First-principles data

HSE06 predicts that Ca on Hf's site next to N on O's site in monoclinic HfO2 [P21/c] (charge -2, spin 1/2, on the O site with 4 Hf at a mean 2.20 Å, about C1 symmetry, nucleus: O with 2 Hf at 1.96 to 2.04 Å and 1 Ca at 2.21 Å, 2.69 Å from the atom with the most spin) has a ¹⁷O A-tensor eigenvalue of smallest magnitude of -5.76 MHz, a ¹⁷O principal hyperfine coupling constant (middle by magnitude) of -5.93 MHz, a largest-magnitude principal value of the ¹⁷O hyperfine tensor of -19.5 MHz and a core correction A1c to the ¹⁷O Fermi-contact hyperfine coupling of 3.43 MHz.
HSE06 gives Fe on Zn's site in zinc-blende ZnSe [F-43m] (in its lowest form at each charge) (remark: not checked against measurements) a trace of the relaxation volume tensor for q = +1, EF at the VBM of 3.6 Å3, a relaxation volume for q = +1, EF at the CBM of 15.2 Å3, a strain derivative of the defect formation energy, dE_f/dε, for biaxial tension in the (001) plane, q = +1, EF at the VBM of -12 meV/% and a formation energy change per unit tensile strain under [110] uniaxial stress, q = +1, EF at the valence band maximum of -6 meV/%.
r²SCAN+rVV10 predicts that SnSSe (S-Sn-Se from the top) on ZrSe₂ in the AbC AbC stacking (stacking order: bottom → top, anions: uppercase, in-plane lattices: strained to match) (remark: not checked against measurements) has a vacuum-aligned VBM at Γ (upper-side vacuum) of -6.222 eV, a wavefunction weight on layer 1 from the bottom at the valence band edge Ev of 99 %, a wavefunction weight on layer 2 from the bottom at the valence band edge Ev of 1 %, a CBM at M vs. vacuum (top surface) of -5.563 eV, a share of the CBM partial charge density in layer 1 from the bottom of 70 % and a share of the CBM partial charge density in layer 2 from the bottom of 30 %.
rev-vdW-DF2//r²SCAN+rVV10 predicts that the reaction Ni* + 2 F* + 2 C2H6(g) → Ni vacancy + Ni(C2H5)2(g) + 2 HF(g) at a top Ni atom (originally bonded to 5 F) on (110) NiF₂ surface (A = 1.20 nm² per surface cell) (remark: r2SCAN+rVV10 missed its lab check on which materials etch; its electronic state is in doubt) has an overall energy of reaction per atom etched of 5.32 eV.
r²SCAN gives polar orthorhombic (Pca21) HfO2 with Sr on 3.12% of the cation sites, compensating vacancies on 1.56% of the O sites and uncompensated vacancies on 1.56% of the O sites (stress-free, one quasi-random Hf31SrO62 cell, uniform polarization reversal through the tetragonal structure) (remark: not checked against measurements; the tetragonal structure is distorted) a polarization switching barrier of 69.6 meV per formula unit, an energy of the switched state referenced to the as-built state, dopants staying on the same sites of 36.9 meV per formula unit and a half the switched polarization along c of 47.5 μC/cm2.
HSE06 ΔSCF on r²SCAN+rVV10 geometries predicts that a surface Al atom (bonded to 3 O, and to F of the adsorbate; 0.4 Å above the adsorbate-free surface's top heavy atom) beside intact adsorbed SiF2 on clean α-Al₂O₃(0001) (surface concentration Γ = 0.73 nm⁻²) (remark: its lab check passed, but had no case like this; partly dissociated, with a bond stretched by over 18%; its calibration, in a metal, may not carry over; at best metastable, as a reacted form is lower) has an Al 2p3/2 binding energy (referenced to the vacuum level of the adsorbate-free surface, calibrated to one measured line) of 79.36 eV.
r²SCAN on HSE06 geometries predicts that indium replacing zirconium in monoclinic zirconium dioxide (charge +1, spin 1, about C1 symmetry, nucleus: Zr with 7 O at 2.08 to 2.21 Å, 3.75 Å from the atom with the most spin) (remark: a lower, rearranged state exists) has a CQ(⁹¹Zr) of -34.1 MHz and an atomic spin population (Voronoi partitioning) of -0.019 electrons.
RPBE//r²SCAN+rVV10 gives the etch step (*Si)2(*SiH)Si(NH2) + HBr(g) → (*Si)2SiBr(NH2) + *SiH2 (HBr breaking the Si-Si dimer bond) on Si(100)-(2×1) fully covered by NH₂–Si–Si–H dimers, all oriented the same way within the row (1.18 nm² slab model) (remark: r2SCAN+rVV10 missed its lab check on barriers; a higher saddle may lie on the way; a proton is already shared or passed in the adsorbed state) an Ea (from the adsorbed state) of 1.42 eV.
PBEsol on HSE06 geometries predicts that molybdenum in an interstitial position in 4H-silicon carbide [P6₃mc] (4H polytype, charge +1, spin 1/2, about C3v symmetry, nucleus: Si with 4 C at 1.88 to 1.89 Å, 3.67 Å from the atom with the most spin, mean of 3 alike) has an atomic spin population (Voronoi partitioning) of 0.006 electrons.
r²SCAN+rVV10 predicts that the band of the bend of OH bonded to three La (mixed with the bend of OH bonded to Hf and two La; the 2nd highest in wavenumber of 4 such; 2 modes per cell) at the reacting site before the step O-H* + O-HfCl3* → (O)2HfCl2* + HCl (earlier: HfCl4 binds at O-H and loses Cl as HCl) on hydroxylated h-La₂O₃(0001) (10.0 OH nm⁻²) (A_cell = 1.2 nm²) (remark: one of several forms of this termination) has a portion of the band attributable to the stated motion of 73 %.
rev-vdW-DF2//r²SCAN+rVV10 gives a restructured amorphous SiO₂ surface bearing free OH groups following uptake of 0.7 HCl per nm² (A = 1.45 nm² per surface cell) (remark: a rebuilt layer, which a real surface needn't reach; one patch of a glass that a learned potential made) a vacuum level offset between the modified and unmodified surfaces (modified minus unmodified), referenced to the bulk-like region of the slab of 0.03 eV.
rev-vdW-DF2 predicts that the reaction Ru(cymene)(chd)* → Ru(cymene)* + chd* on Ru(0001) precovered with 3.8 NH per nm² (1.59 nm² cell, chd: 1,3-cyclohexadiene, cymene: p-cymene) (remark: this method missed its lab check on clean surfaces' barriers; the path may rise further; only an estimate, as no saddle converged) has an Ea from the adsorbed reactant of 1.23 eV.
LAK on r²SCAN geometries predicts that a Zn atom (bonded to 4 O; 3.57 Å from the defect) at an O vacancy holding two H (charge +2; as one H on metal and a hydroxyl; the missing O was bonded to 1 In and 2 Ga; nearest metals Ga at 1.9 Å, In at 1.9 Å, Ga at 3.1 Å, Ga at 3.2 Å and Ga at 3.6 Å) in amorphous In-Ga-Zn oxide (In:Ga:Zn = 2:3:1) (remark: such values missed their lab check; a learned potential made the glass; includes a lasting rearrangement of the glass) has a ⁶⁷Zn quadrupolar coupling constant C_Q of 21.1 MHz.
rev-vdW-DF2 gives the reaction H2O* → OH* + H* on Rh(211) precovered with 1.7 acac per nm² (1.78 nm² cell, acac: acetylacetonate) (remark: this method missed its lab check on clean surfaces' barriers; the clean surface's cell may differ in width) a difference in gas-referenced transition-state energy between the covered and clean surfaces (covered − clean) of 0.04 eV.
collision theory for hard spheres 5 Å across predicts that the bimolecular gas-phase insertion step GeH₂ + RhCl(CO)₂ → Rh(GeH₂Cl)(CO)₂ (remark: not checked against measurements; no saddle was found, and the real rate may be far lower; may be far slower at low pressure) has a decadic logarithm of an upper limit on the reaction rate constant in cm³ per molecule per second at 100 °C in the high-pressure limit of -9.5, a decadic logarithm of an upper limit on the reaction rate constant in cm³ per molecule per second at 200 °C in the high-pressure limit of -9.5, a decadic logarithm of an upper limit on the reaction rate constant in cm³ per molecule per second at 300 °C in the high-pressure limit of -9.4 and a decadic logarithm of an upper limit on the reaction rate constant in cm³ per molecule per second at 400 °C in the high-pressure limit of -9.4.
LAK on r²SCAN geometries predicts that an H atom (neighbours Ga at 1.59 Å (which has 3 O), Zn at 1.88 Å (3 O); nearest O at 2.64 and 2.76 Å) at an O vacancy with one H 3.5 Å away (charge 0; as H on metal; the missing O was bonded to 1 In, 1 Ga and 2 Zn; the metals nearest to the vacant site are Zn at 1.6 Å, Ga at 2.1 Å, Zn at 2.2 Å, Zn at 2.2 Å and Zn at 3.6 Å) in amorphous form of InGaZnO₄ (remark: not checked against measurements; a learned potential made the glass; this form is never the stable one in HSE06) has an isotropic part of the ¹H hyperfine tensor of 4.7 MHz, a principal value of A(¹H) with the smallest magnitude of 3.2 MHz, a ¹H HFCC (intermediate-magnitude principal component) of 3.6 MHz and a largest-magnitude eigenvalue of the ¹H hyperfine matrix of 7.2 MHz.
r²SCAN on HSE06 geometries gives cadmium replacing tin in tetragonal rutile stannic oxide (charge 0, spin 1, about D2h symmetry, nucleus: Sn with 6 O at 2.05 to 2.07 Å, 2.05 Å from the atom with the most spin, mean of 8 alike) (remark: the isotropic part lacks core polarization) an isotropic ¹¹⁹Sn hyperfine coupling constant A_iso of 73.9 MHz and an axial component b of the tin-119 hyperfine tensor (A∥ = A_iso + 2b) of -1.21 MHz.
rev-vdW-DF2 on r²SCAN+rVV10 geometries predicts that the reaction Ta-N + H2 → Ta-H + H-N of one molecule with one Ta-N bond in amorphous Ta₃N₅ network (for cleavage of one 2.2 Å bond chosen for its low transition- and final-state energies, with attack on Ta bound to 6 N and the leaving N bridging 3 Ta at 94° and 172° to the cleaved bond) (remark: the same calculation in r2SCAN+rVV10 missed its lab check on reaction energies; a learned potential made the glass; other bonds change too; the search is unsure in glasses with a metal; the attacked bond doesn't fully break) has an overall reaction energy from the free gas molecule and guest-free glass to the product (negative if downhill) of -0.26 eV.
r²SCAN predicts that Be-doped 4H-SiC (P6₃mc, 1.56% of Si sites substituted, 7.6×10²⁰ cm⁻³) (periodic neutral dopants, site beside 4 C (hexagonal), r2SCAN lattice of the undoped material, dopant site symmetry 3m) (remark: not checked against measurements; another form is close in energy, and other methods may prefer it) has an average Be nearest-neighbor distance of 1.915 Å, a distance from Be to its closest neighboring atom of 1.807 Å, a longest Be nearest-neighbor bond length of 1.951 Å, a Be displacement from the substitutional site of 0.08 Å, a total moment μ_tot per dopant of 1.09 μB and a mean bond distance between the atom to be replaced and its first neighbours in the perfect host crystal of 1.888 Å.
HSE06 + one-dimensional multiphonon theory gives gold replacing aluminum in 2H-aluminum nitride (total magnetization (μB): 2 for q = +2, 3 for q = +1) (remark: such values missed their lab check badly, and real capture can be far faster) a hole-capture cross section of the +1 charge state at 300 K, direct multiphonon process of 2.5e-19 cm², a hole-capture cross section of the +1 charge state at 150 K, direct multiphonon process of 9.3e-22 cm², a hole-capture cross section of the +1 charge state at 450 K, direct multiphonon process of 2.5e-18 cm², a hole capture coefficient Cp at 300 K by direct multiphonon capture, initial charge state +1 of 2.3e-12 cm³/s and an apparent activation energy Eσ for hole capture at charge +1, from the cross-section near 300 K of 0.17 eV.
HISS gives N on O's site near the interface of amorphous SiO2 on amorphous InGaZnO4 (0.8 Å into the amorphous InGaZnO4 from interface 1, at a site bonded to 1 Ga + 1 In + 1 Si) (remark: one site in one model; a metastable level in HSE06; includes a wider rearrangement of the stack; not converged with the cell's size; an unsure charge correction; the same calculation in HSE06 missed its lab check) a +4/+3 CTL referenced to the VBM of amorphous InGaZnO₄ of 2.33 eV.
RPBE ΔSCF on r²SCAN+rVV10 geometries gives a C atom (bonded to 3 H and Al) of intact adsorbed AlMe2(OiPr) on bare W(110) surface (surface concentration Γ = 0.88 nm⁻²) (remark: its lab check passed, but had no case like this; at best metastable, as a reacted form is lower) a C 1s core-level binding energy relative to EF (calibrated against one experimental peak) of 283.45 eV.
r²SCAN-D4/SMD//B3LYP-D4 predicts that the breaking of the Al-N bond in a cluster model of AlN, Al(OH)F(H₂O)-NHAl(OH)₂(H₂O), on reaction with HF in the aqueous phase (3 additional explicit water molecules, 1 M etchant, pathway in which the metal first binds the incoming group) (remark: this method missed its lab check; the change with temperature is unreliable; the metal has fewer neighbors than in many solids, so may react far more easily than its film; the metal may hold too few waters; ωB97M-V's barriers on metals are below measured ones; forms with a further bridge, which can be much lower, were left out) has a log10(k_Eyring/s⁻¹) per bond at 80 °C with 1 mol/L etchant of 5.4.
r²SCAN-D4/SMD//B3LYP-D4 gives the aqueous cleavage of the Si-Si bond of SiH2(SiH3)-SiH3 (a cluster model of silicon) by F⁻ (2 further explicit waters, etchant at 1 mol/L, associative path) (remark: this method missed its lab check) a G_rel of the reactant complex (RC) at 25 °C, with the infinitely separated reactants set to zero of 27.6 kJ/mol, a free energy of the Si–F bond-forming transition state TS1 relative to the isolated reactants at 25 °C of 49.0 kJ/mol, a relative free energy ΔG of the adduct IM1 at 25 °C (separated reactants taken as zero) of 40.4 kJ/mol, a ΔG of the second intermediate vs. separated reactants (bond broken, new group bound to the center, 25 °C) of 86.1 kJ/mol, a free energy of the third transition state (Si–O bond forming, hydrogen transfer) with respect to the isolated reactants at 25 °C of 79.0 kJ/mol and a Gibbs free energy of the product complex relative to the separated reactants at 25 °C of -29.2 kJ/mol.